compound	case	functional	remark	result
antimony incorporated at one Si lattice site 1.9 Å beneath the PtSi(011) surface (Si-terminated)	c > a > b cell setting	rev-vdW-DF2	run without spin, though it may be magnetic; metastable, as the impurity lies lower away from the site	height h of Sb above the top atoms of the bare surface -1.86 Å; off-site relaxation distance of antimony 0.07 Å; distance from the antimony atom to its nearest platinum neighbor 2.60 Å; distance from the antimony atom to its nearest silicon neighbor 2.97 Å; Bader effective charge of Sb 0.71 e; largest shift in a host atom's position 0.25 Å
NiSi(111) slab with one Sb atom substituted at the Ni site 0.3 Å below its Ni/Si-terminated surface	indexed with b < a < c, Sb off-site after relaxation	rev-vdW-DF2	-	height h of Sb above the top atoms of the bare surface 1.30 Å; off-site relaxation distance of antimony 1.98 Å; distance from the antimony atom to its nearest silicon neighbor 2.64 Å; Bader effective charge of Sb 0.02 e; largest shift in a host atom's position 0.86 Å
substitutional Sb on one Si site 4.4 Å below the Si-terminated C54-TiSi2(111) surface	cell edges a₀ < b₀ < c₀	rev-vdW-DF2	the clean surface is partly reconstructed	height h of Sb above the top atoms of the bare surface -4.32 Å; off-site relaxation distance of antimony 0.07 Å; distance from the antimony atom to its nearest titanium neighbor 2.63 Å; distance from the antimony atom to its nearest silicon neighbor 2.64 Å; Bader effective charge of Sb -0.49 e; largest shift in a host atom's position 0.25 Å
single antimony atom substituted into the iridium lattice 1.8 Å beneath the (100) face	-	rev-vdW-DF2	the real surface reconstructs, unlike this one; metastable, as the impurity lies over 1 eV lower away from the site	height h of Sb above the top atoms of the bare surface -1.76 Å; off-site relaxation distance of antimony 0.06 Å; distance from the antimony atom to its nearest iridium neighbor 2.69 Å; Bader effective charge of Sb 1.06 e; largest shift in a host atom's position 0.08 Å
Sb_Ru defect 4.3 Å beneath the Al-terminated (100) surface of RuAl	-	rev-vdW-DF2	-	height h of Sb above the top atoms of the bare surface -4.28 Å; off-site relaxation distance of antimony 0.02 Å; distance from the antimony atom to its nearest aluminum neighbor 2.79 Å; distance from the antimony atom to its nearest ruthenium neighbor 2.89 Å; Bader effective charge of Sb -0.58 e; largest shift in a host atom's position 0.25 Å
Sb_Ti defect 4.0 Å beneath the Al-terminated (110) surface of Al3Ti	Sb moves off-site on relaxation	rev-vdW-DF2	-	height h of Sb above the top atoms of the bare surface -2.86 Å; off-site relaxation distance of antimony 1.16 Å; distance from the antimony atom to its nearest aluminum neighbor 2.78 Å; distance from the antimony atom to its nearest titanium neighbor 3.11 Å; Bader effective charge of Sb -1.32 e; largest shift in a host atom's position 1.02 Å
single antimony atom substituted into the tantalum lattice 4.6 Å beneath the (110) face	-	rev-vdW-DF2	-	height h of Sb above the top atoms of the bare surface -4.57 Å; off-site relaxation distance of antimony 0.01 Å; distance from the antimony atom to its nearest tantalum neighbor 2.93 Å; Bader effective charge of Sb -0.81 e; largest shift in a host atom's position 0.11 Å
antimony incorporated at one Si lattice site 1.9 Å beneath the TaSi2(10-12) surface (Si-terminated)	-	rev-vdW-DF2	-	height h of Sb above the top atoms of the bare surface -1.75 Å; off-site relaxation distance of antimony 0.16 Å; distance from the antimony atom to its nearest tantalum neighbor 2.66 Å; distance from the antimony atom to its nearest silicon neighbor 2.68 Å; Bader effective charge of Sb -0.39 e; largest shift in a host atom's position 0.48 Å